When InSc2Y3N6 (Cm) is calculated with TPSS (remark: doubtful: it includes the strain energy of another functional's geometry), the heat of formation is -1.51 eV/atom.

When Ge2Bi2S5 (Cm) is calculated with HSE06@PBE, the theoretical band gap Eg is 0.96 eV.

When SnGeSi4 (Cm) is calculated with DFT (r2SCAN), the lattice parameter along the a axis is 11.14 Å, the b is 3.982 Å and the c-axis lattice parameter is 13.26 Å.

When TaWMo3 (Cm) is calculated with DFT (r2SCAN) (remark: doubtful: it includes the strain energy of another functional's geometry), the heat of formation is -0.07 eV/atom.

We ran DFT (PBEsol) on an As dopant on a Se site in Zn2Mg2S3Se (P3m1) (on 1 of 4 sublattice sites) (remark: doubtful: the moment doesn't fit the electron count, so bands are partly filled on this k-mesh) and found that its total spin magnetic moment of the cell is 0.556 μ_B and its largest atomic spin magnetic moment is 0.119 μ_B.

When a neutral vacancy on the Co sublattice (site 1 of 2) in NiCo3Si8 (Pmmm) (24 atoms per supercell, pure elements as reference) is calculated with DFT (PBEsol), the ΔEf is 2.65 eV.

We ran LDA (VWN) on InAg3 (P-6m2) (remark: doubtful) and found that its electronic DOS in a window of about ±0.2 eV centered on the Fermi energy is 0.309 states/eV per atom and its avg. Fermi velocity vF is 9.578 10⁵ m/s.

We ran DFT (r2SCAN) on the (110) surface of Ru2CoPtAl4 (P4/mmm) (6.3 Å film) (remark: doubtful: it includes the strain energy of another functional's geometry) and found that its surface energy is 2.13 J m-2.